Calculated properties

Compound & Space group & Theory & Remark & Mixing enthalpy with respect to C222 Rb2Ag2TiSe4 and C222 Rb2Na2TiSe4 [meV atom⁻¹] \\
\hline
Rb2NaAgTiSe4 & C222 & PET-MAD-S 1.6 (machine-learned potential) & doubtful: the cell and its end members may not have kept one structure & -9.636 \\